Calculated properties

Formula, Functional, Remark, Allen-Feldman thermal conductivity at 300 K [W/(m K)], Thermal diffusivity at 300 K [mm²/s]
amorphous B₀.₅₅N₀.₂₃H₀.₂₂ (2.413 g/cm3), r2SCAN+rVV10, a learned potential made the glass; this method failed its lab check; its conductivities tend to be low, 1.61, 0.672